First-principles data

Compound & System & Method & Remark & Si-N bond distance [Å] & Length of the shortest silicon–carbon bond [Å] & Maximum bond distance r$_{max}$(Si–C) [Å] & z − z(top heavy atom of the adsorbate-free surface) [Å] \\
\hline
Al$_2$O$_3$ (amorphous, bare surface) & Si atom (bonded to N and 3 C) of intact adsorbed SiMe3(NMe2), 0.90 nm⁻² coverage & r2SCAN+rVV10 & one small patch, and a learned potential made the glass; at best metastable, as a reacted form is lower & 1.83 & 1.86 & 1.87 & 2.7 \\